Computed values

Formula & Symmetry & Case & Functional & Result \\
\hline
MoPt3Cu2 (110) surface & P4/mmm & 11.7 Å thick film & r2SCAN+SOC & work function Φ 5.03 eV \\
Ce2Ru2Al & Cmce & - & hybrid DFT (HSE06) & calculated bandgap energy 0.00 eV \\